ordered Ga₀.₂₅Al₀.₇₅P (P-43m, no. 215) was studied in DFT (r2SCAN), where its ΔHf equals -0.69 eV atom⁻¹.
Within DFT-PBEsol, ordered Hf₀.₈Zr₀.₂N (I4/m, no. 87) is found to have a ΔHf of -1.89 eV atom⁻¹.
Within r2SCAN+rVV10, CdBeSe2 (Pna21) is found to have a ΔHf of -0.81 eV atom⁻¹.
tarbuttite (Zn₂(PO₄)(OH)) was studied in DFT (r2SCAN), where its ΔHf equals -1.92 eV atom⁻¹.
YZrSb (I4/mmm, no. 139) was studied in DFT (r2SCAN), where its ΔHf equals -0.94 eV atom⁻¹.
Within r2SCAN+U, HoCrO4Br (C2/m) is found to have a ΔHf of -2.38 eV atom⁻¹.
Mn3Cu5 (Cmmm) was studied in DFT (r2SCAN), where its ΔHf equals -0.03 eV atom⁻¹.
CaAgAs₂ (Pnma, no. 62) was studied in DFT (r2SCAN), where its ΔHf equals -0.58 eV atom⁻¹.